First-principles data

MgGa2Se2Te2 (space group C2, No. 5) by DFT (r2SCAN) => lattice constant a 8.366 Å, lattice constant b 11.23 Å, lattice constant c 5.942 Å
Ba2Zn3In4Sn (space group P-4m2) by DFT (r2SCAN) => lattice constant a 4.779 Å, lattice constant c 11.71 Å